Sr2TaO4 [I4/mmm] | WC (remark: doubtful: it includes the strain energy of another functional's geometry) | enthalpy of formation -2.89 eV atom⁻¹
C<sub>10</sub>H<sub>6</sub>P<sub>4</sub>O<sub>4</sub> [Fmmm] | r²SCAN | m<sub>e</sub>* 0.18 mₑ